Calculated properties

| crystal | symmetry | case | theory | remark | result | measured |
|---|---|---|---|---|---|---|
| silver lanthanum molybdate | I-4 | at 5 GPa | DFT (r2SCAN) | without LO-TO splitting | highest zone-center phonon frequency 900 cm-1 | - |
| lanthanum arsenate | I41/amd | - | hybrid DFT (HSE06) | - | formation energy -2.50 eV/atom | LaAsO4 (P21/c): formation enthalpy = -1556.9 kJ/mol (298 K) |
| Ba2HfS2Se2 | I4/mmm | +2.4% biaxial strain in the (001) plane, other dimensions held | rVV10+SOC | - | lowest optical phonon at the zone centre (negative if imaginary) 49.15 cm⁻¹ | - |
| K2YO6I | Fm-3m | - | BLYP | without LO-TO splitting | highest zone-center phonon frequency 711 cm-1 | - |
| ordered Ga0.4Al0.6As | Imm2 | - | DFT (PBEsol) | - | bulk modulus 71 GPa | - |
| Ti2SiC | P4/mmm | +0.5% uniaxial strain along [100] | DFT (PBEsol) | without LO-TO splitting | highest zone-center phonon frequency 548 cm-1 | - |
| Co2PdSn4 | R-3m | +0.75% biaxial strain in the (0001) plane | MACE-MPA-0 (machine-learned potential) | - | lowest optical phonon at the zone centre (negative if imaginary) 78.57 cm⁻¹ | - |
| ordered Ga0.5Al0.5N | R-3m | at 3 GPa | PBEsol+SOC | - | calculated smallest direct gap 2.972 eV | - |